DFT results

Within r2SCAN, a Ga atom (bonded to 4 O; 2.71 Å from the defect) at interstitial H (charge +1; as a hydroxyl; nearest metals Ga at 2.5 Å, Ga at 2.6 Å, Ga at 2.7 Å, In at 2.8 Å and Zn at 2.8 Å) in amorphous phase of InGaZnO4 (270 K/ps quench) (remark: not checked against measurements; a learned potential made the glass; without the cell's charged background, about 0.2 eV higher per unit of positive charge; with the core hole its sign may differ) is found to have an initial-state Ga 1s core-level binding energy shift relative to the Ga average in the defect-free film of -0.15 eV and a Ga 1s BE shift (initial state only, same atom, defective minus pristine) of 0.03 eV.
Within r2SCAN, a Ga atom (bonded to 5 O; to 4 O without the defect; 3.31 Å from the defect) at interstitial H (charge -1; as H on metal; nearest metals Ga at 1.6 Å, Ga at 2.2 Å, Ga at 2.5 Å, Ga at 2.6 Å and Ga at 3.2 Å) in amorphous Ga2O3 (remark: not checked against measurements; a learned potential made the glass; usually not the lowest form at this charge; includes a lasting rearrangement of the glass; without the cell's charged background, about 0.2 eV higher per unit of positive charge; with the core hole its sign may differ) is found to have an initial-state Ga 1s core-level binding energy shift relative to the Ga average in the defect-free film of -0.53 eV and a Ga 1s BE shift (initial state only, same atom, defective minus pristine) of -0.82 eV.